Crystal  Symmetry  Functional  Remark  Result
Li$_{3}$CaMnN$_{3}$  R$\bar{3}$  r²SCAN  -  mean-field critical temperature 427 K; θ$_{CW}$ -424 K; speed of the fastest magnons 15 km/s; minimum spin-wave velocity 7.6 km/s
Fe$_{2}$TiSn  P4/mmm  r²SCAN  -  mean-field critical temperature 1070 K; θ$_{CW}$ 1070 K; magnon stiffness 580 meV Å²; micromagnetic exchange stiffness 16 pJ/m
RbBiMnTe$_{3}$  P2$_{1}$/m  r²SCAN  -  mean-field critical temperature 452 K; magnon bandwidth 35 meV; speed of the fastest magnons 8.3 km/s; minimum spin-wave velocity 1.5 km/s
Li$_{4}$Mn$_{3}$O$_{7}$  P$\bar{1}$  r²SCAN  -  mean-field critical temperature 241 K; θ$_{CW}$ -171 K
Y$_{2}$CoRuGa  Imm2  r²SCAN  -  mean-field critical temperature 394 K; θ$_{CW}$ 394 K; magnon bandwidth 211 meV
Rb2CrH5  P4/mmm  r²SCAN  -  mean-field critical temperature 185 K; θ$_{CW}$ -203 K; magnon bandwidth 31 meV; speed of the fastest magnons 17 km/s; minimum spin-wave velocity 2.1 km/s
Sr$_{4}$Ru$_{2}$O$_{9}$  P321  r²SCAN  With all its spins parallel, the crystal lies 169 meV per spin above this order in r2SCAN, which is far more than in the model. So its spins don't follow the model, and none of these values can be relied on  mean-field critical temperature 111 K; θ$_{CW}$ -143 K; speed of the fastest magnons 8.3 km/s
CaEu(CN2)Cl2  Cm  r2SCAN+U  -  mean-field critical temperature 8.1 K; θ$_{CW}$ 8.1 K; magnon bandwidth 0.96 meV